Calculated properties

surface of dried amorphous SiO2, with exposed Si atoms under strain and 1.4 free OH per square nanometre, O atom (bonded to H and O; donating an H bond to O) of intact adsorbed H2O2, at a coverage of 0.69/nm² by r2SCAN+rVV10 (remark: one small patch, and a learned potential made the glass; the surface is metastable, as it has a lower form) -> interatomic distance between bonded O and H atoms 0.99 Å, bond length d(O-O) 1.46 Å, H···O hydrogen-bond length (as donor) 1.69 Å, perpendicular height above the outermost heavy atom of the adsorbate-free substrate 0.5 Å